PET-OMat-S (machine-learned potential) gives Ag substituting for Zn in CdZnSeTe (R3m) (1 in 7) an energy of substitution of 1.16 eV.

WC gives Sn$_{\mathrm{In}}$ (site 3 of 3) in AlAs$_{3}$In$_{3}$P (P3m1) (on 1 of 12 sublattice sites) (remark: doubtful: it includes the strain energy of another functional's geometry) an energy of substitution of 0.91 eV.

PBEsol predicts that F substituting for O (site 2 of 3) in beta-Li3PO4 (Pmn21) (1 in 16) has an energy of substitution of 1.98 eV.

PET-MAD-S 1.6 (machine-learned potential) gives Sb$_{\mathrm{Te}}$ (3-fold site) in Bi$_{2}$GeTe$_{4}$ (R$\bar{3}$m) (on 1 of 16 sublattice sites) (remark: doubtful: it includes the strain energy of another functional's geometry) an energy of substitution of 0.74 eV.

PBEsol gives Sn$_{\mathrm{P}}$ in chalcopyrite GeP$_{2}$Zn (on 1 of 16 sublattice sites) an energy of substitution of 1.54 eV.

PBE predicts that F$_{\mathrm{N}}$ (next to 2 Hf and 4 Ti) in C$_{2}$Hf$_{3}$N$_{2}$Ti (P4mm) (on 1 of 8 sublattice sites) has an energy of substitution of -0.99 eV.

MACE-MPA-0 (machine-learned potential) gives In$_{\mathrm{Ti}}$ in a sheet of S$_{2}$Ti (on 1 of 12 sublattice sites) an energy of substitution of 3.64 eV.

SCAN predicts that Pt$_{\mathrm{Ru}}$ in AlRu$_{2}$Ta (P4/mmm) (on 1 of 16 sublattice sites) (remark: doubtful: it includes the strain energy of another functional's geometry) has an energy of substitution of 0.35 eV.

PBEsol gives Al$_{\mathrm{Si}}$ (next to 2 Ge, 1 Ir and 5 Ni) in GeIrNi$_{3}$Si$_{3}$ (Pm) (on 1 of 12 sublattice sites) an energy of substitution of 0.06 eV.

PBE+D3(BJ) gives Pb$_{\mathrm{Bi}}$ in demicheleite-(Br) (BiBrS) (Pnma) (on 1 of 8 sublattice sites) an energy of substitution of 0.90 eV.

r2SCAN predicts that Zn$_{\mathrm{Al}}$ (11-fold site) in Al$_{3}$Cu$_{2}$ (P$\bar{3}$m1) (+1.6% biaxial strain in the (0001) plane, 1/27 doping) (remark: doubtful) has an energy of substitution of -0.11 eV.

r2SCAN+SOC predicts that Zr$_{\mathrm{Th}}$ in BiSeTh (P4/nmm) (on 1 of 8 sublattice sites) (remark: doubtful: it includes the strain energy of another functional's geometry) has an energy of substitution of 1.78 eV.

PBE gives K$_{\mathrm{Ba}}$ (site 3 of 3) in Ba$_{4}$Nb$_{2}$O$_{9}$ (P6$_{3}$/m) (on 1 of 8 sublattice sites) (remark: doubtful: it includes the strain energy of another functional's geometry) an energy of substitution of 4.10 eV.

PBE gives In$_{\mathrm{Si}}$ (site 2 of 2) in GeO$_{8}$Si$_{3}$ (Cmmm) (on 1 of 6 sublattice sites) an energy of substitution of 6.24 eV.

MACE-MPA-0 (machine-learned potential) predicts that O$_{\mathrm{N}}$ in Cu$_{2}$FN (P$\bar{4}$m2) (on 1 of 8 sublattice sites) has an energy of substitution of -2.63 eV.

MS2 gives Pb$_{\mathrm{Mo}}$ in GeMoSi$_{3}$W (P4mm) (on 1 of 4 sublattice sites) (remark: doubtful: it includes the strain energy of another functional's geometry) an energy of substitution of 7.64 eV.